Compound	Symmetry	Method	Result
NaInTe<sub>2</sub>	I4/mcm, #140	r²SCAN+rVV10	electron density-of-states effective mass 0.25 mₑ; effective electron mass m<sub>n</sub>* in the direction of lowest mass 0.23 mₑ; largest principal value of the conduction-band effective mass tensor 0.27 mₑ; splitting between the lowest and next conduction bands at the conduction band minimum 2.44 eV; hole density-of-states effective mass 1.74 mₑ; minimum eigenvalue of the hole effective-mass tensor 0.47 mₑ
CdZn(SCN)<sub>4</sub>	P1, #1	r2SCAN	volume 23.6 Å^3/atom